Q: What does r2SCAN give for orthorhombic Mn2NiSn3 [Cmmm, no. 65]?
A: The formation energy is -0.06 eV per atom.